rev-vdW-DF2 run on trigonal Ge2As2Te5 [P-3m1, trigonal], P = 0.5 GPa finished: cell parameter a = 4.139 Å, unit-cell edge length c = 16.55 Å, volumetric mass density = 6.311 g/cc, average nearest-neighbour interatomic distance = 2.910 Å, shortest center-to-vertex distance in the Ge coordination polyhedron = 2.950 Å, largest Ge–ligand distance in the first coordination shell = 2.974 Å; vs expt.: Ge2As2Te5 (trigonal, P-3m1) at ambient pressure: a = 4.084, c = 17.01 Å, density 6.3 g/cm³ (X-ray density)
DFT-PBEsol run on tetragonal TiNbHf2O8 [P-42m, tetragonal], -0.75% biaxial strain parallel to (001) finished: cell parameter a = 4.995 Å, ε⊥ (normal to the (001) plane) = 0.400 %
rev-vdW-DF2 run on orthorhombic HgAsNI2 [Amm2, orthorhombic], P = 1.5 GPa finished: cell parameter a = 3.926 Å, length of lattice vector b = 10.37 Å, unit-cell edge length c = 7.181 Å, volumetric mass density = 6.173 g/cc, average nearest-neighbour interatomic distance = 2.300 Å, shortest center-to-vertex distance in the Hg coordination polyhedron = 2.127 Å
DFT (r2SCAN) run on cubic potassium hexabromoplatinate(IV) finished: cell parameter a = 10.37 Å, volumetric mass density = 4.485 g/cc, average nearest-neighbour interatomic distance = 2.747 Å, shortest center-to-vertex distance in the Pt coordination polyhedron = 2.483 Å, largest Pt–ligand distance in the first coordination shell = 2.483 Å; vs expt.: a = 10.38 Å (K2PtCl6 type (J1_1)), density 4.57 g/cm³ (J1_1 type, X-ray density)